First-principles data

With LAK + Landauer transport, we obtain for the Mg-doped Σ9 (114)[1-10] symmetric tilt grain boundary in bcc Mo (substituting for Mo, 2.37 solute atoms per nm²) (remark: the same calculation in r2SCAN missed its lab check on pure metals' clean boundaries; may not be converged) an added area-specific resistance vs. the undoped boundary of 0.028 fΩ m², a specific resistance (resistance × area) of 0.987 fΩ m², a ⟨R⟩, average electron reflection probability of 53.9 % and an area-normalised Landauer conductance, G/A of 0.5459 ×10¹⁵ S/m².
With PBEsol + Landauer transport, we obtain for Cu solute at the (10-11)[1-210] STGB in hcp Ru (substituting for Ru, 2.53 solute atoms per nm²) (remark: the same calculation in r2SCAN missed its lab check on pure metals' clean boundaries; may not be converged) an added area-specific resistance vs. the undoped boundary of 0.195 fΩ m², a specific resistance (resistance × area) of 0.478 fΩ m², a ⟨R⟩, average electron reflection probability of 43.6 % and an area-normalised Landauer conductance, G/A of 0.9110 ×10¹⁵ S/m².
With PBEsol + Landauer transport, we obtain for H at the Σ = 9 (221)[1-10] symmetric tilt grain boundary in fcc Cu (interstitial, 2.61 solute atoms per nm²) (remark: the same calculation in r2SCAN missed its lab check on pure metals' clean boundaries) an added area-specific resistance vs. the undoped boundary of 0.029 fΩ m², a specific resistance (resistance × area) of 0.274 fΩ m², a ⟨R⟩, average electron reflection probability of 23.8 % and an area-normalised Landauer conductance, G/A of 0.8689 ×10¹⁵ S/m².